Calculations on Al2Zn2Y (I4/mmm) with GAM yield an elastic stiffness c33 of 135.1 GPa, an elastic stiffness c44 of 82.09 GPa and a VRH Poisson's ratio of 0.243.
With PBEsol, we obtain for NbTiHfN3 (P3m1) an elastic stiffness c33 of 470.3 GPa, an elastic stiffness c44 of 222.6 GPa, a VRH Poisson's ratio of 0.256, a v_L (polycrystal) of 7.428 km/s, a transverse sound velocity v_t of the polycrystalline aggregate of 4.257 km/s and a Debye temperature from elastic wave velocities of 644.5 K.
With PBEsol, we obtain for In3Ga5N4As4 (P3m1) an elastic stiffness c33 of 184.5 GPa, an elastic stiffness c44 of 30.56 GPa and a VRH Poisson's ratio of 0.309.
With PBEsol, we obtain for TaFeB4 (P6/mmm) an elastic stiffness c33 of 475.4 GPa, an elastic stiffness c44 of 204.2 GPa, a VRH Poisson's ratio of 0.236, a v_L (polycrystal) of 7.839 km/s, a transverse sound velocity v_t of the polycrystalline aggregate of 4.607 km/s and a Debye temperature from elastic wave velocities of 761.8 K.
Calculations on ZnPdLa4 (P4/mcc) with PBEsol yield an elastic stiffness c33 of 41.56 GPa, an elastic stiffness c44 of 10.79 GPa, a VRH Poisson's ratio of 0.391, a v_L (polycrystal) of 2.786 km/s, a transverse sound velocity v_t of the polycrystalline aggregate of 1.179 km/s and a Debye temperature from elastic wave velocities of 131.4 K.
Calculations on CuTiHf (P4/mmm) with PBEsol yield an elastic stiffness c33 of 170.7 GPa, an elastic stiffness c44 of 81.12 GPa, a VRH Poisson's ratio of 0.309, a v_L (polycrystal) of 4.638 km/s, a transverse sound velocity v_t of the polycrystalline aggregate of 2.438 km/s and a Debye temperature from elastic wave velocities of 319.0 K.
Calculations on Cu3Ni (R-3m) with PBEsol yield an elastic stiffness c33 of 312.7 GPa, an elastic stiffness c44 of 52.43 GPa, a VRH Poisson's ratio of 0.346, a v_L (polycrystal) of 5.349 km/s, a transverse sound velocity v_t of the polycrystalline aggregate of 2.592 km/s and a Debye temperature from elastic wave velocities of 389.7 K.
Calculations on La2Y3 (R-3m) with PBEsol yield an elastic stiffness c33 of 77.37 GPa, an elastic stiffness c44 of 22.69 GPa, a VRH Poisson's ratio of 0.229, a v_L (polycrystal) of 3.508 km/s, a transverse sound velocity v_t of the polycrystalline aggregate of 2.079 km/s and a Debye temperature from elastic wave velocities of 215.6 K.
Calculations on ordered Fr2KI0.5Cl2.5 (P-3m1) with r2SCAN yield an elastic stiffness c33 of 20.12 GPa, an elastic stiffness c44 of 11.00 GPa, an enthalpy of mixing ΔH_mix from the P-3m1 end members Fr2KI3 and Fr2KCl3 of 3.668 meV per atom, a VRH Poisson's ratio of 0.308, a v_L (polycrystal) of 2.331 km/s and a transverse sound velocity v_t of the polycrystalline aggregate of 1.227 km/s.
Calculations on Al4NiIrRu4 (P4mm) with PBEsol yield an elastic stiffness c33 of 312.5 GPa, an elastic stiffness c44 of 150.4 GPa, a VRH Poisson's ratio of 0.293, a v_L (polycrystal) of 6.238 km/s, a transverse sound velocity v_t of the polycrystalline aggregate of 3.372 km/s and a Debye temperature from elastic wave velocities of 476.7 K.
With PBEsol, we obtain for GaY6Sb2 (P-62m) an elastic stiffness c33 of 87.35 GPa, an elastic stiffness c44 of 42.11 GPa, a VRH Poisson's ratio of 0.277, a v_L (polycrystal) of 4.316 km/s, a transverse sound velocity v_t of the polycrystalline aggregate of 2.396 km/s and a Debye temperature from elastic wave velocities of 265.8 K.
Calculations on Zn3Pd2Sc3 (P-62m) with PBEsol yield an elastic stiffness c33 of 123.3 GPa, an elastic stiffness c44 of 40.70 GPa, a VRH Poisson's ratio of 0.340, a v_L (polycrystal) of 4.678 km/s, a transverse sound velocity v_t of the polycrystalline aggregate of 2.305 km/s and a Debye temperature from elastic wave velocities of 296.4 K.
With PBEsol, we obtain for ordered Hf0.5Ti1.5Mn (P4/mmm) an elastic stiffness c33 of 196.4 GPa, an elastic stiffness c44 of 21.71 GPa, a VRH Poisson's ratio of 0.379, a v_L (polycrystal) of 5.016 km/s, a transverse sound velocity v_t of the polycrystalline aggregate of 2.215 km/s and a Debye temperature from elastic wave velocities of 303.4 K.
Calculations on AlZn4Sc5 (P4/mmm) with PBEsol yield an elastic stiffness c33 of 110.4 GPa, an elastic stiffness c44 of 77.97 GPa, a VRH Poisson's ratio of 0.258, a v_L (polycrystal) of 5.609 km/s, a transverse sound velocity v_t of the polycrystalline aggregate of 3.205 km/s and a Debye temperature from elastic wave velocities of 403.5 K.
Calculations on Rb2KCu3As2 (R-3m) with PBEsol yield an elastic stiffness c33 of 48.44 GPa, an elastic stiffness c44 of 11.03 GPa, a VRH Poisson's ratio of 0.342, a v_L (polycrystal) of 2.892 km/s, a transverse sound velocity v_t of the polycrystalline aggregate of 1.417 km/s and a Debye temperature from elastic wave velocities of 160.4 K.
With GAM, we obtain for Sn2Ni2ScLa (P-3m1) an elastic stiffness c33 of 101.4 GPa, an elastic stiffness c44 of 52.46 GPa and a VRH Poisson's ratio of 0.242.